Calculated properties

Ir(111), with a quarter layer of O in fcc hollows (2×2), surface Ir atom (bonded to 9 Ir, and to O of the adsorbate; 1.2 Å below the adsorbate-free surface's top heavy atom; one of 2 alike) beside reacted CF3COOH (split into C2F3O2 (on Ir) and H (on O)), coverage 0.98 per nm² / r2SCAN ΔSCF on r2SCAN+rVV10 geometries (remark: its lab check passed, but had no case like this; other products may be lower) / Ir 4f7/2 core-level binding energy relative to EF (calibrated against one experimental peak) 60.59 eV / EB(Ir 4f7/2) − EB(substrate Ir 4f7/2) -0.22 eV / initial-state term of ΔEB(Ir 4f7/2) relative to the substrate line -0.27 eV / screening component of the substrate-referenced iridium 4f7/2 binding-energy shift 0.05 eV